Calculated properties

Q: What does HSE06 give for a Pd_C center in cubic diamond (C) (charge -1, spin 3/2, about Td symmetry, nucleus: C with 4 C at 1.52 to 1.54 Å, 5.06 Å from the atom with the most spin, mean of 12 alike)?
A: The ¹³C hyperfine tensor eigenvalue with the smallest absolute value is 1.42 MHz, the middle principal component of the carbon-13 HFC tensor (ordered by magnitude) is 1.51 MHz, the principal ¹³C hyperfine coupling constant of largest magnitude is 2.57 MHz and the part of the ¹³C hyperfine constant a_iso due to core-electron spin polarization is -0.26 MHz.